formula & space group & system & method & remark & result \\
\hline
CoCr₂Se₄ & C2/m, no. 12 & (001) biaxial strain, ε = +3% & GGA-PBEsol & - & average DOS within approximately ±0.2 eV of the Fermi level 0.417 states/eV per atom; near-EF spin polarization 66.27 %; largest local spin magnetic moment μ_spin 2.860 μ_B; strain energy Es 13.01 meV atom⁻¹; direction-averaged in-plane stress σip (positive for tension) 3.968 GPa \\
Ti₂Te & Cmcm, no. 63 & - & AM05 & - & calculated electronic band gap 0.0 eV \\
CsK₂InBr₄ & I4/mmm, no. 139 & at 4 GPa & GGA-PBEsol & - & electron band mass 0.36 m_0 \\
SrAuCuGe2 & I-4m2 & - & vdW-DF-cx & - & average DOS within approximately ±0.2 eV of the Fermi level 0.317 states/eV per atom \\
Ti2Cu3Ag3 & Pmm2 & -1.2% biaxial strain in the (001) plane & r²SCAN & - & volume 15 Å³/atom \\
Au₅In₄Bi & P3m1, no. 156 & - & PET-OMAD-S (machine-learned potential) & - & formation energy -0.1 eV per atom \\
Ga5Al3NSb7 & Pmm2 & - & PET-OMAD-S (machine-learned potential) & - & volume 26 Å³/atom \\
AgMnTiTe₄ & Imma, no. 74 & - & MACE-MPA-0 (machine-learned potential) & - & Hill shear modulus 9.62 GPa; polycrystalline Young's modulus (Hill) 27.04 GPa; Poisson's ratio νH in the Hill approximation 0.406; longitudinal sound speed in the polycrystalline material 3.168 km s⁻¹; aggregate shear-wave velocity VS 1.261 km s⁻¹; elastic Debye temperature θD 139.6 K \\
Sr₃TiSnO₇ & I4mm, no. 107 & - & r²SCAN & - & calculated direct gap Eg,dir 2.713 eV \\
Ti₆C₃N₂ & C2/m, no. 12 & - & TPSS & - & calculated electronic band gap 0.0 eV \\
ordered Mg₀.₈₇₅Zn₀.₁₂₅ & P6̄m2, no. 187 & under uniaxial strain of +1% in the [11̄00] direction & rVV10 & doubtful & average DOS within approximately ±0.2 eV of the Fermi level 0.338 states/eV per atom \\
Al₃SbAs₂ & P3̄m1, no. 164 & - & PET-OMAD-S (machine-learned potential) & - & second-order elastic constant C44 40.34 GPa; Poisson's ratio νH in the Hill approximation 0.292; longitudinal sound speed in the polycrystalline material 4.911 km s⁻¹; aggregate shear-wave velocity VS 2.663 km s⁻¹; elastic Debye temperature θD 328.0 K \\